## a-HfO2 (6.7 OH/nm²) after dissociative adsorption of MoCl5 into MoCl4* and Cl*, reaction MoCl4* + H2 → MoHCl3* + HCl, 1.19 nm² supercell, gas pressure 10 Pa
transition-state theory on optB88-vdW//r2SCAN+rVV10 results
remark: not checked against measurements; one patch of a glass that a learned potential made
Arrhenius activation energy referenced to the adsorbed state at 250 °C: 1.10 eV
log10 of the rate constant from the adsorbed state in s⁻¹ at 250 °C: 0.0
log10(k_−1/s⁻¹) for the reverse step at 250 °C: 10.7
kB T² d ln k_des/dT for the gaseous product at 250 °C: 0.45 eV
lg(k_des/s⁻¹) for gaseous product desorption, T = 250 °C: 10.8
log10 of the reactive sticking probability at 250 °C: -13.7

## amorphous Al2O3 surface with an OH density of 7.2 nm⁻², reaction O-H* + GaCl3 → O-GaCl2* + HCl, 1.11 nm² supercell, gas pressure 10 Pa
transition-state theory on HSE06-D3(BJ)//r2SCAN+rVV10 results
remark: r2SCAN+rVV10 missed its lab check on sticking probabilities; includes a surface proton's move; one patch of a glass that a learned potential made; other bonds change too; the saddle covers only part of the step; the slab has a lower form; with estimated vibrations
Arrhenius activation energy referenced to the adsorbed state at 250 °C: 1.34 eV
log10 of the rate constant from the adsorbed state in s⁻¹ at 250 °C: -1.1

## amorphous Si3N4 with 4.3 NH2 and 4.3 NH per nm², carrying the product of Mo(C6H6)2 → Mo(C6H6)* + C6H6, reaction Mo(C6H6)* + H2 → MoH(C6H6·H)*, 1.16 nm² supercell, gas pressure 10 Pa
transition-state theory on optB88-vdW//r2SCAN+rVV10 results
remark: not checked against measurements; a lower path may exist; includes a rearrangement of the surface; its edge-sharing tetrahedra may be unusually reactive; one patch of a glass that a learned potential made; the adsorbed molecule has a nearly broken bond; the precursor's own reaction is doubtful; the slab has a lower form; with estimated vibrations
Arrhenius activation energy referenced to the adsorbed state at 250 °C: 0.87 eV
log10 of the rate constant from the adsorbed state in s⁻¹ at 250 °C: 4.3
log10 of the gross forward rate per site in s⁻¹ at 250 °C, not corrected for the reverse reaction: -5.7

## O-terminated TiN(111) with 1 ML O on the sites of the next N layer and H on 1/3 of the O atoms, reaction O-H* + MoCl5 → O-MoCl4* + HCl at a full inhibitor layer of trimethoxy(propyl)silane (bound by Si(nPr)(OMe)3 + H* → SiC5H13O2* + CH4O; 1.8 per nm²), less one molecule per cell,, 1.62 nm² supercell, gas pressure 10 Pa
transition-state theory on rev-vdW-DF2//r2SCAN+rVV10 results
remark: not checked against measurements; each molecule is taken to wait as the bound ion; the adsorbed precursor is ionized, so this holds only at about one per cell; with estimated vibrations
Arrhenius activation energy referenced to the adsorbed state at 400 °C: 0.74 eV
log10 of the rate constant from the adsorbed state in s⁻¹ at 400 °C: 7.9

## clean Ru(0001), reaction HfCpCl3 → C5H4Cl3Hf* + H* (by C-H scission; HfCpCl3 = trichloro(cyclopentadienyl)hafnium), 1.01 nm² supercell, gas pressure 10 Pa
transition-state theory on rev-vdW-DF2//r2SCAN+rVV10 results
remark: this method missed its lab check on sticking probabilities; the adsorbed molecule has a nearly broken bond
Arrhenius activation energy referenced to the adsorbed state at 250 °C: 0.99 eV
log10 of the rate constant from the adsorbed state in s⁻¹ at 250 °C: 3.5

## amorphous SiO2 surface with an OH density of 4.1 nm⁻², reaction [C4H9O3P]H* + HfI4 → [C4H9O3P]HfI3* + HI at a full inhibitor layer of butylphosphonic acid (bound by BuPO3H2 + OH* → PC4H10O3* + H2O; 3.4 per nm²), less one molecule per cell,, 1.45 nm² supercell, gas pressure 10 Pa
transition-state theory on r2SCAN+rVV10 results
remark: not checked against measurements; from a constrained structure, not a true saddle; one patch of a glass that a learned potential made; the products lie above the transition state; the slab has a lower form; with estimated vibrations
Arrhenius activation energy referenced to the adsorbed state at 250 °C: 0.47 eV
log10 of the attempt frequency for reaction from the adsorbed state in s⁻¹ at 250 °C: 13.1
log10 of the rate constant from the adsorbed state in s⁻¹ at 250 °C: 8.6
log10 of the reactive sticking probability at 250 °C: 0.0

## NH2/OH/NH-terminated amorphous Si2N2O (1.7, 3.4 and 3.4 groups/nm², respectively), reaction N-H* + SnCl4 → N-SnCl3* + HCl, 1.18 nm² supercell, gas pressure 10 Pa
transition-state theory on ωB97M-V//r2SCAN+rVV10 results
remark: r2SCAN+rVV10 missed its lab check on sticking probabilities; a higher saddle may lie on the way; an upper limit; its edge-sharing tetrahedra may be unusually reactive; one patch of a glass that a learned potential made; the slab has a lower form
Arrhenius activation energy referenced to the adsorbed state at 250 °C: 0.87 eV
log10 of the rate constant from the adsorbed state in s⁻¹ at 250 °C: 4.7
log10 of the reactive sticking probability at 250 °C: -2.2

## clean W(110), reaction Hf(NMe2)4 → C8H23HfN4* + H* (by C-H scission; Hf(NMe2)4 = tetrakis(dimethylamido)hafnium) at a full inhibitor layer of butylamine (bound by BuNH2 → C4H10N* + ½ H2; 6.1 per nm²), less one molecule per cell,, 1.48 nm² supercell, gas pressure 10 Pa
transition-state theory on r2SCAN+rVV10 results
remark: not checked against measurements; from a constrained structure, not a true saddle; with estimated vibrations
Arrhenius activation energy referenced to the adsorbed state at 250 °C: 4.71 eV
log10 of the attempt frequency for reaction from the adsorbed state in s⁻¹ at 250 °C: 8.5
log10 of the rate constant from the adsorbed state in s⁻¹ at 250 °C: -36.8
log10 of the reactive sticking probability at 250 °C: -50.9

## bare Cu(110), reaction BuSH → SBu* + H* (by S-H scission; BuSH = butanethiol), 1.08 nm² cell, gas at 10 Pa
transition-state theory on rev-vdW-DF2//r2SCAN+rVV10 results
remark: this method missed its lab check on sticking probabilities
Arrhenius activation energy referenced to the adsorbed state at 250 °C: 0.22 eV
log10 of the rate constant from the adsorbed state in s⁻¹ at 250 °C: 10.9
log10(k_−1/s⁻¹) for the reverse step at 250 °C: 3.9
log10 of the reactive sticking probability at 250 °C: 0.0

## amorphous WO3 with 4.1 OH/nm² (model of the native oxide on W), reaction O-H* + MoCl5 → O-MoCl4* + HCl at a full inhibitor layer of (dimethylamino)trimethylsilane (bound by SiMe3(NMe2) + H* → SiC3H9* + C2H7N; 2.7 per nm²), less one molecule per cell,, 1.46 nm² supercell, gas pressure 10 Pa
transition-state theory on r2SCAN+rVV10 results
remark: not checked against measurements; from a constrained structure, not a true saddle; may be too low, as electrons probably enter the slab's coarsely sampled conduction band; one patch of a glass that a learned potential made; with estimated vibrations
Arrhenius activation energy referenced to the adsorbed state at 400 °C: 1.49 eV
log10 of the attempt frequency for reaction from the adsorbed state in s⁻¹ at 400 °C: 13.2
log10 of the rate constant from the adsorbed state in s⁻¹ at 400 °C: 2.0
log10 of the reactive sticking probability at 400 °C: -9.4